* monoclinic Pd8Pt2Rh [C2/m], (001) slab, film 17.7 angstroms in thickness: r2SCAN+SOC density of electronic states g(E) within roughly 0.2 eV on either side of the Fermi level 1.787 states/eV per atom
* orthorhombic CuPt2Co2 [Imm2], (110) slab, film 6.4 angstroms in thickness: r2SCAN density of electronic states g(E) within roughly 0.2 eV on either side of the Fermi level 0.743 states/eV per atom, spin polarization near EF -53.66 %, highest spin magnetic moment among all atomic sites 2.174 Bohr magnetons
* AlAu6MgBa2, (11-20)-oriented film, approximately 10 Å thick, indexed in the unit cell of the ordered structure: r2SCAN density of electronic states g(E) within roughly 0.2 eV on either side of the Fermi level 0.378 states/eV per atom
* YScInAl [F-43m], (110) surface, 12.5 Å film: rev-vdW-DF2 density of electronic states g(E) within roughly 0.2 eV on either side of the Fermi level 0.730 states/eV per atom
* orthorhombic GaNi2La2 [Cmmm], (100) slab, film 5.9 angstroms in thickness: optB88-vdW density of electronic states g(E) within roughly 0.2 eV on either side of the Fermi level 0.964 states/eV per atom
* U2SbN2 [P-3m1], (11-20) surface, 3.8 Å film: LDA density of electronic states g(E) within roughly 0.2 eV on either side of the Fermi level 2.795 states/eV per atom, spin polarization near EF 92.19 %, highest spin magnetic moment among all atomic sites 1.105 Bohr magnetons
* Au5Ag4In2 [Pbam], (010) surface, 9.3 Å film: PBEsol (remark: doubtful) density of electronic states g(E) within roughly 0.2 eV on either side of the Fermi level 0.279 states/eV per atom
* tetragonal Co4ZrHf5 [P4/mmm], (110) slab, film 6.7 angstroms in thickness: r2SCAN density of electronic states g(E) within roughly 0.2 eV on either side of the Fermi level 0.698 states/eV per atom, highest spin magnetic moment among all atomic sites 1.344 Bohr magnetons
* tetragonal NbHf2CN2 [I4mm], (110) slab, film 4.5 angstroms in thickness: r2SCAN density of electronic states g(E) within roughly 0.2 eV on either side of the Fermi level 0.488 states/eV per atom
* tetragonal NbTa2TiC4 [P4/mmm], (110) slab, film 8.8 angstroms in thickness: r2SCAN density of electronic states g(E) within roughly 0.2 eV on either side of the Fermi level 0.268 states/eV per atom
* 2H-vanadium disulfide [P63/mmc], 2D sheet, 4 monolayers: LDA density of electronic states g(E) within roughly 0.2 eV on either side of the Fermi level 1.007 states/eV per atom, highest spin magnetic moment among all atomic sites 0.002 Bohr magnetons
* tetragonal AuPtCa2 [P4/mmm], (110) slab, film 12.4 angstroms in thickness: r2SCAN (remark: doubtful) density of electronic states g(E) within roughly 0.2 eV on either side of the Fermi level 0.433 states/eV per atom
* monoclinic InAgRbCl6 [C2], (100) slab, film 6.9 angstroms in thickness: HSE06 density of electronic states g(E) within roughly 0.2 eV on either side of the Fermi level 0.601 states/eV per atom
* cubic RuMnNbTi [F-43m], (110) slab, film 8.6 angstroms in thickness: r2SCAN (remark: doubtful: a missing or small moment may come from starting with too little spin, or none) density of electronic states g(E) within roughly 0.2 eV on either side of the Fermi level 0.702 states/eV per atom
* tetragonal niobium tetrafluoride [I4/mmm]: r2SCAN+D3(BJ) (remark: doubtful: the average over energy may be far from the value at the Fermi level itself, and can even change the other way) density of electronic states g(E) within roughly 0.2 eV on either side of the Fermi level 0.423 states/eV per atom
* Cr4Al [I4/m], (110) surface, 13.6 Å film: rMGGAC density of electronic states g(E) within roughly 0.2 eV on either side of the Fermi level 0.574 states/eV per atom
* AgPtY, (010)-oriented film, approximately 14 Å thick, indexed in the unit cell of the ordered structure: HSE12s density of electronic states g(E) within roughly 0.2 eV on either side of the Fermi level 0.402 states/eV per atom
* tetragonal Zn2Pt2Ba [I4/mmm]: r2SCAN+SOC density of electronic states g(E) within roughly 0.2 eV on either side of the Fermi level 0.375 states/eV per atom
* tetragonal ZnAu2MgBa [I-4m2], (100) slab, film 8.7 angstroms in thickness: PBEsol (remark: doubtful) density of electronic states g(E) within roughly 0.2 eV on either side of the Fermi level 0.551 states/eV per atom
* Sc2GeS [R-3m], (10-10) surface, 6.4 Å film: PBEsol density of electronic states g(E) within roughly 0.2 eV on either side of the Fermi level 0.661 states/eV per atom
* Ba3Mg2 [P4/mmm]: r2SCAN+rVV10 density of electronic states g(E) within roughly 0.2 eV on either side of the Fermi level 0.980 states/eV per atom
* cubic NiCoAs [F-43m], (110) slab, film 5.7 angstroms in thickness: vdW-DF3-opt1 density of electronic states g(E) within roughly 0.2 eV on either side of the Fermi level 0.646 states/eV per atom
* MnCo5Zn2 [I4/mmm]: HSE06 density of electronic states g(E) within roughly 0.2 eV on either side of the Fermi level 0.281 states/eV per atom, spin polarization near EF -19.90 %, highest spin magnetic moment among all atomic sites 3.585 Bohr magnetons
* MnNi3 [I4/mmm], (100) surface, 8.8 Å film: PBEsol density of electronic states g(E) within roughly 0.2 eV on either side of the Fermi level 1.394 states/eV per atom, spin polarization near EF -10.44 %, highest spin magnetic moment among all atomic sites 3.688 Bohr magnetons
* tetragonal CuPd4 [I4/mmm], (110) slab, film 3.9 angstroms in thickness: r2SCAN (remark: doubtful) density of electronic states g(E) within roughly 0.2 eV on either side of the Fermi level 1.707 states/eV per atom
* Sc6Cu5Zn [Cmmm], (010) surface, 6.8 Å film: HSE06 (remark: doubtful) density of electronic states g(E) within roughly 0.2 eV on either side of the Fermi level 0.599 states/eV per atom
* cubic Al2CuNi [Fm-3m], (110) slab, film 10.3 angstroms in thickness: PBEsol (remark: doubtful) density of electronic states g(E) within roughly 0.2 eV on either side of the Fermi level 0.341 states/eV per atom
* LaAg2Zn [R-3m], (11-20) surface, 11.4 Å film: r2SCAN+SOC density of electronic states g(E) within roughly 0.2 eV on either side of the Fermi level 0.779 states/eV per atom
* Pu3Ga [Pm-3m]: PBEsol+SOC (remark: not the ground state) density of electronic states g(E) within roughly 0.2 eV on either side of the Fermi level 3.208 states/eV per atom, highest spin magnetic moment among all atomic sites 4.596 Bohr magnetons, maximum absolute site-resolved orbital moment m_orb 1.993 Bohr magnetons
* Ni2AgIn2, (0001) film, about 10 Å thick (on the ordered crystal's own axes), with Bi for the outermost In: PBEsol density of electronic states g(E) within roughly 0.2 eV on either side of the Fermi level 0.536 states/eV per atom
* AmOCl [P4/nmm], (100) surface, 7.9 Å film: PBEsol (remark: doubtful) density of electronic states g(E) within roughly 0.2 eV on either side of the Fermi level 1.346 states/eV per atom, spin polarization near EF 100 %
* TiMo2, (110) film, about 11 Å thick, with Al for the outermost Ti: HSE12s+SOC density of electronic states g(E) within roughly 0.2 eV on either side of the Fermi level 0.717 states/eV per atom